Calculated properties

- GaB₂N₃ (Imm2, No. 44), (001) biaxial strain, ε = +1.6%: GGA-PBEsol lowest ω_opt(Γ) (< 0 if imaginary) 281.0 1/cm, average ε_∞ 5.259, isotropically averaged refractive index n(λ → ∞) 2.293